Calculations on NiIr<sub>2</sub>Sc<sub>3</sub> (Cmmm) with r²SCAN+rVV10 yield a DOS within ~0.2 eV of E<sub>F</sub> of 0.456 states/eV per atom.

Calculations on PbReF6 (R-3) with DFT-r2SCAN (remark: doubtful: it relaxed to a cell whose proportions differ from the given one's by over 8%; without LO-TO splitting) yield a highest phonon wavenumber at q = 0 (without LO–TO splitting) of 616 cm⁻¹.

Calculations on ordered Ba<sub>0.5</sub>Sr<sub>0.5</sub>Au<sub>2</sub> (P6/mmm) with DFT-PBEsol yield an atomic volume of 25.8 Å3/atom.

Calculations on AuTaHf (P4/nmm) with DFT-r2SCAN yield a phonon resistivity ρ<sub>ph</sub> perpendicular to c at T = 300 K of 28.76 micro-ohm cm, a c-axis resistivity due to electron-phonon scattering at 300 K of 60.42 micro-ohm cm, an electron-phonon coupling constant λ of 0.580 and an average distance an electron travels between collisions at 300 K of 4.036 nm.

With DFT-PBEsol, we obtain for chalcopyrite ZnSiSb<sub>2</sub> an elastic Debye temperature θ<sub>D</sub> of 274.8 K.

With DFT-r2SCAN, we obtain for Sc2GeS (R-3m) a softest optical mode frequency at q = 0 (negative if unstable) of 183.5 cm⁻¹.

With r²SCAN+rVV10, we obtain for ordered Al<sub>0.5</sub>In<sub>0.5</sub>SiS<sub>3</sub> (Cm) (uniaxial strain ∥ [100]: +2.4%) a calculated minimum direct band gap of 1.947 eV.

Calculations on BeSrSbH (P3m1) with PET-MAD-S 1.6 (machine-learned potential) yield an atomic volume of 19.2 Å3/atom.

Calculations on AlAuLa (C2/m) with LAK (remark: doubtful: it includes the strain energy of another functional's geometry) yield a ΔH<sub>f</sub> of -0.69 eV per atom.

Calculations on SnSiC (P-3m1) (uniaxial strain ∥ [1-100]: +1.5%) with DFT-HSE06 yield an atomic volume of 17.8 Å3/atom.

Calculations on MgRb<sub>4</sub>P<sub>2</sub> (R-3m) with DFT-PBEsol yield a K<sub>0</sub> of 15 GPa.

With DFT (LDA), we obtain for Cs2NaAlF6 (Fm-3m) a calculated bandgap of 6.72 eV.